SOGGA predicts that tetragonal Sc4In2C (space group I4/mmm, tetragonal) (on the lattice of Sc4In2O) has a theoretical E_g of 0.0 eV.